Calculated properties

Formula & Space group & Case & Method & Remark & Result \\
\hline
Hg2SiS4 & I-42m & - & vdW-DF2 & - & bulk modulus 39 GPa \\
C10H4N2S2 & P21/c & (010)-plane biaxial strain: +3% & r2SCAN+rVV10 & doubtful & hole mass (harmonic mean over directions) 2.465 m_e \\